DFT results

- Ta₃CN₂ (space group Amm2, No. 38), (010) slab, t_film = 9.2 Å: DFT (PBEsol) density of states within about 0.2 eV of the Fermi level 0.494 states/eV per atom